ωB97X-D3(BJ) run on gaseous Cr(CO)4(CNMe), name: tetracarbonyl(methyl isocyanide)chromium finished: zero-point vibrational energy (ZPVE) = 2.236 eV
ωB97X-D3(BJ) run on gaseous Ti(OMe)3(OSiMe3), name: trimethoxo(trimethylsiloxo)titanium finished: zero-point vibrational energy (ZPVE) = 6.585 eV